Calculated properties

* initially bare TiN(100), then modified (added O: 11.2 per nm²), recoil ejection of Ti from the surface, kick along the outward normal to the Ti atom, which has 1 Ti-N and 4 Ti-O bonds to the surface and lies 0.42 Å below the highest atom, 0.71 nm² cell at 0 K, one trajectory after a recoil of 23.52 eV: r²SCAN molecular dynamics kinetic energy of the Ti along the normal (at 5.61 fs) 21.84 eV, kinetic energy of the Ti along the normal (at 11.52 fs) 19.07 eV, kinetic energy of the Ti along the normal (at 16.82 fs) 15.85 eV, kinetic energy of the Ti along the normal (at 24.06 fs) 11.18 eV, kinetic energy of the Ti along the normal (at 32.76 fs) 7.48 eV, kinetic energy of the Ti along the normal (at 41.44 fs) 5.47 eV